Simulation summary

We ran HISS on a near-interface V_C at the polar faces of 4H-SiC under nitrided SiO2 (6.4 Å into the 4H-SiC from interface 1, the Si face, (0001), of 4H-SiC against nitrided SiO2, at a site bonded to 4 Si) (remark: one site in one model; the same calculation in HSE06 missed its lab check) and found that its +2/+1 CTL referenced to the 4H-SiC VBM is 1.78 eV, its +1/0 CTL referenced to the 4H-SiC VBM is 1.86 eV, its 0/-1 CTL referenced to the 4H-SiC VBM is 3.14 eV and its -1/-2 CTL referenced to the 4H-SiC VBM is 3.29 eV.